Computed values

crystal  case  theory  remark  ΔBE(Zn 2p) relative to the Zn mean in the defect-free film [eV]
underdense amorphous InGaZnO₄ of density 5.53 g/cm³  Zn atom (neighbours O at 1.93, 1.94, 1.94 and 2.05 Å; nearest metal Zn at 3.06 Å), defect-free, quenched sample 5  LAK ΔSCF on r²SCAN geometries  not checked against measurements; a learned potential made the glass  -0.26